Computed values

Nb3TaO8 (001) surface (Immm), 7.0 Å thick | MACE-MPA-0 (machine-learned potential) | surface energy γ: 0.8 J/m²
FeCo2Ni (R3m), (11-20) surface, 4.9 Å film | PET-OMat-S (machine-learned potential) | surface energy γ: 2.4 J/m²
TiTl2Cl2Br4 (110) surface (C2/m), 11.5 Å thick | PBEsol | surface energy γ: 0.0 J/m²
cadmium oxide (111) surface (Pm-3n), 7.2 Å thick | N12 | surface energy γ: 0.5 J/m² [experimental value: CdO (Fm-3m): mean surface energy 0.5 J/m² (rough surface enthalpy from heat of dissolution of powder, heat of solution calorimetry)]
NiCo3Mn4 (110) surface (P4/mmm), 4.0 Å thick | HSE06 (remark: doubtful: it includes the strain energy of another functional's geometry) | surface energy γ: 1.4 J/m²
Pt4Mo (110) surface (I4/mmm), 5.8 Å thick | r2SCAN | surface energy γ: 2.4 J/m²
tetragonal YNbO4 (I41/a), (001) surface, 10.9 Å film | r2SCAN | surface energy γ: 1.0 J/m²
LiBaBi (P63/mmc), (11-20) surface, 12.4 Å film | r2SCAN | surface energy γ: 0.7 J/m²
Al4AgYGe2 (11-20) surface (R-3m), 10.5 Å thick | MACE-MPA-0 (machine-learned potential) | surface energy γ: 0.8 J/m²
PtNbSi (010) surface (Pnma), 9.5 Å thick | r2SCAN | surface energy γ: 2.4 J/m²
AgMgF4 (001) surface (P2_1/c), 8.1 Å thick | SevenNet-0 (machine-learned potential) | surface energy γ: 0.4 J/m²
ScAgZn2 (Fm-3m), (110) surface, 18.0 Å film | HSE06 (remark: doubtful: it includes the strain energy of another functional's geometry) | surface energy γ: 1.2 J/m²